DFT results

crystal, system, functional, remark, result
CdF2(111), "top Cd atom (originally bonded to 7 F), in-plane supercell area: 1.50 nm2", r2SCAN+rVV10, -, Bader charge of the Cd atom 1.53 e; length of the shortest bond between Cd and a surface atom 2.32 angstrom
Ge, substitutional Cd (CdGe), DFT-r2SCAN, -, Bader charge of the Cd atom in charge state -1 0.14 e; Bader charge of the Cd atom in charge state -2 0.12 e
GaN, Cd-for-Ga substitution (CdGa), DFT-r2SCAN, -, Bader charge of the Cd atom in charge state 0 1.03 e; Bader charge of the Cd atom in charge state -1 0.99 e
4H-SiC, "Cd-for-C substitution (CdC), at the 2b Wyckoff position with 4 Si nearest neighbours, average distance 1.88 Å", DFT-r2SCAN, this charge state isn't settled, Bader charge of the Cd atom in charge state +2 -0.46 e; Bader charge of the Cd atom in charge state +1 -0.68 e; Bader charge of the Cd atom in charge state 0 -0.83 e